Calculated properties

[SevenNet-l3i5 (machine-learned potential)] Ni9AuPb2 (space group P4/mmm): volume = 13.4 Å³ per atom
[r2SCAN] Ba6Sr5CaMg4 (space group C2/m), +1% biaxial strain in the (010) plane: density of states within about 0.4 eV of the Fermi level = 1.191 states/eV per atom, mean in-plane stress, positive in tension = 0.187 GPa